Calculated properties

| formula | space group | system | theory | heat of formation [eV/atom] | measured |
|---|---|---|---|---|---|
| NaPd4P2 | Cmmm | - | r2SCAN+rVV10 | -0.54 | - |
| ScZrCr4 | P-3m1 | - | r2SCAN | 0.14 | - |
| Co(BF4)F | C2/c | - | r2SCAN+U | -2.75 | - |
| ScRh3B2 | P6/mmm | - | r2SCAN | -0.71 | - |
| HoPt2Ge | Pnma | - | PBE | -1.03 | - |
| CaAu4Zn2 | I4/mmm | - | r2SCAN | -0.50 | - |
| half-Heusler TaRuSb | - | - | r2SCAN+rVV10 | -0.46 | - |
| Eu2C6S | P-3m1 | - | r2SCAN | -0.64 | - |
| Bi3Se4Br | C2/m | - | r2SCAN+rVV10 | -0.51 | - |
| LiCaVO4 | Cmcm | - | r2SCAN+U | -2.81 | - |
| Zn2Al2TaN5 | Cc | - | r2SCAN | -1.04 | - |
| half-Heusler URhSb | - | - | PBE | -0.50 | - |
| Sc6FeZn2 | I4/mmm | - | PBEsol | -0.17 | - |
| BaIn4Te3 | I4/mcm | - | r2SCAN+rVV10 | -0.62 | - |
| Eu2ScNbO6 | C2/m | - | r2SCAN | -3.40 | - |
| CsSiF5 | Pnma | - | r2SCAN | -3.41 | - |
| half-Heusler lithium zinc antimonide | - | - | r2SCAN | -0.45 | - |
| MgZrNi4 | F-43m | - | r2SCAN | -0.38 | - |
| Mg2CdAs2 | Pm | - | r2SCAN+rVV10 | -0.53 | - |
| sodium trichloride (NaCl3) | Pc | - | r2SCAN | -1.04 | - |
| Ti3Ta6C7Br2 | P3m1 | - | r2SCAN | -0.89 | - |
| Pb2CoTaO6 | I4mm | - | r2SCAN | -1.89 | - |
| Pt9B | P-31m | - | PBE | -0.06 | - |
| CuMg4O5 | C2/m | - | r2SCAN+rVV10 | -2.55 | - |
| LiRuP3 | P63/mmc | - | r2SCAN | -0.39 | - |
| Cs3Mg2Cl7 | I4/mmm | - | PBE | -1.99 | - |
| K2BaOsO6 | R-3 | - | r2SCAN | -1.78 | - |
| K3TlO3 | P21/c | - | r2SCAN | -1.24 | - |
| Ba2PdPt2B2 | C2/m | - | r2SCAN | -0.61 | - |
| CsCd2Se3 | Cm | no spin | r2SCAN+rVV10 | -0.85 | - |
| chromium(III) chloride (CrCl3) | P63/mcm | - | r2SCAN | -1.50 | CrCl3 (phase not stated): formation enthalpy -556.5 kJ/mol (298 K) |
| zinc-blende cobalt(II) oxide | - | - | PBE+U | -1.25 | CoO (Fm-3m): formation enthalpy -57.5 kcal/mol (298 K, crystalline) |